DFT results

Crystal	Space group	Case	Method	Conduction-band effective mass [m_0]
Al3Ga5Se7S	P3m1	0.5 GPa	rev-vdW-DF2	0.19
Cs2H2SSe	P-1	-	r2SCAN+D4	0.40